Computed values

crystal; symmetry; theory; remark; energy relative to the composition-weighted average of In3Ga2As3Sb2 and In3Ga2P3Sb2 in their I-4m2 forms [meV/atom]
In6Ga4AsP5Sb4; C2; GAM; -; 4.491
In3Ga2As2PSb2; C2; GGA-PBEsol; doubtful: it relaxed to a cell whose proportions differ from the given one's by over 8%; 1.114